Within PBEsol, trigonal HfW2N3 (space group P-3m1) (remark: doubtful: it includes the strain energy of another functional's geometry) is found to have a ΔEf of -0.82 eV atom⁻¹.

Within PBEsol, hexagonal Nb4CrC2N3 (space group P-6m2) is found to have a ΔEf of -0.86 eV atom⁻¹.

Within PBE, orthorhombic GaAlPSb (space group Pmm2) is found to have a ΔEf of -0.27 eV atom⁻¹.

NaBaTiBiO6 (space group F-43m) (on the lattice of NaBaZrBiO6) was studied in revPBE (remark: doubtful: the gap is so narrow that the bands may be crossed or inverted), where its theoretical direct gap Eg,dir equals 0.161 eV.

orthorhombic TaNbAsP (space group Imm2) was studied in PBE, where its average DOS within approximately ±0.2 eV of the Fermi level equals 0.151 states/eV per atom and its average electron speed at the Fermi level equals 3.310 10⁵ m/s.

Within rev-vdW-DF2, tetragonal ordered Mg0.5Zn0.5Cl2 (space group P-4m2) (remark: without LO-TO splitting) is found to have a highest phonon wavenumber at q = 0 (without LO–TO splitting) of 405 cm⁻¹.

pyrochlore indium digermanate (ε_biax = +1% in the (001) plane) was studied in LDA (remark: doubtful), where its harmonic mean of the directional hole effective masses equals 1.714 m0.

monoclinic ordered Mg0.5Zn0.5O (space group Cm) (Cm ordered phase, 56% dissimilar pairs) was studied in PBEsol, where its ΔEf equals -2.10 eV atom⁻¹.

Within PBEsol, rhombohedral CSi3O8 (space group R3m) is found to have a density ρ of 2.047 g/cm^3, an average nearest-neighbor distance of 1.500 Å, a lattice parameter a of 5.040 Å, a c-axis lattice parameter of 24.82 Å and an average nearest-neighbor distance at the 4-coordinate C site of 1.390 Å.

monoclinic Cu2Al2Se3Te (space group C2) was studied in PBE, where its volume per atom equals 23.7 Å³/atom.

AuInSn (space group Cm) was studied in PBEsol, where its volume per atom equals 24.1 Å³/atom.

Within PBE, rhombohedral Nb2Co3Ag (space group R-3m) (uniaxial strain ∥ [1-100]: -1.5%) is found to have a volume per atom of 14.2 Å³/atom.